Computed values

Calculations on FeP4O11 (iron(II) ultraphosphate) [P-1] with r2SCAN+U yield an effective mass of electrons at an angle of 15° to [111] of 0.59 m_0, an effective mass of electrons at an angle of 14° to [1−10] of 0.60 m_0 and an electron effective mass at 17° from the c axis of 0.64 m_0. With r2SCAN+rVV10, we obtain for C26H30N8O6S2 [P-1] an effective mass of electrons at an angle of 15° to [1−10] of 11 m_0 and an effective mass of electrons at an angle of 6° to [110] of 15 m_0. With r2SCAN meta-GGA, we obtain for ZrBeSr2S5 [Cmc21] a m_e* along a of 0.26 m_0, a c-axis electron effective mass of 1.1 m_0 and a m_e* along b of 4.3 m_0. Calculations on CaAl2S4 [Pnma] with r2SCAN meta-GGA yield a m_e* along a of 0.62 m_0, a m_e* along b of 1.1 m_0 and a c-axis electron effective mass of 1.4 m_0. With r2SCAN meta-GGA, we obtain for NaMnAs [P4/nmm] a conduction-band effective mass parallel to the ab plane of 1.3 m_0 and a c-axis electron effective mass of 1.6 m_0. Calculations on Sn2UK3Se6 [C2/m] with r2SCAN+rVV10 yield a m_e* along b of 5.5 m_0 and a m_e* along a of 8.2 m_0. With r2SCAN meta-GGA, we obtain for PbSeO4 (lead(II) selenate) [I41/a] a conduction-band effective mass parallel to the ab plane of 0.57 m_0 and a c-axis electron effective mass of 0.56 m_0. Calculations on ordered CuBr0.5Cl1.5 [C2/m] with r2SCAN+rVV10 yield a m_e* along b of 0.89 m_0 and an electron effective mass at 7° from the c axis of 33 m_0. Calculations on Mn3CoMgO8 [R-3m] with r2SCAN+U yield a conduction-band effective mass parallel to the ab plane of 1.4 m_0 and a c-axis electron effective mass of 2.0 m_0. Calculations on RuSrF6 [R-3m] with r2SCAN meta-GGA yield a conduction-band effective mass parallel to the ab plane of 29 m_0 and a c-axis electron effective mass of 18 m_0. With r2SCAN+rVV10, we obtain for (C12H10O4N2)Cl2 [C2] a m_e* along b of 2.7 m_0 and an electron mass 3° off the a-axis of 22 m_0. With r2SCAN+rVV10, we obtain for NiBr2F8 [P-1] an electron effective mass at 7° from the c axis of 6.4 m_0, an effective mass of electrons at an angle of 15° to [11−1] of 12 m_0 and an effective mass of electrons at an angle of 13° to [1−10] of 29 m_0. Calculations on LiCa3P2H [Pnma] with r2SCAN meta-GGA yield a m_e* along a of 0.76 m_0, a m_e* along b of 1.0 m_0 and a c-axis electron effective mass of 6.1 m_0. With r2SCAN+U, we obtain for BaMn2(P2O7)2 [P-1] an effective mass of electrons at an angle of 17° to [1−10] of 1.0 m_0 and an effective mass of electrons at an angle of 18° to [110] of 2.3 m_0. Calculations on V2CuBaO7 [Pnma] with r2SCAN meta-GGA yield a m_e* along b of 4.5 m_0 and a c-axis electron effective mass of 9.6 m_0. With r2SCAN+rVV10, we obtain for C6H4N2S4 [P21/c] an effective mass of electrons at an angle of 22° to [101] of 1.4 m_0, a m_e* along b of 2.4 m_0 and an effective mass of electrons at an angle of 30° to [10−1] of 3.0 m_0.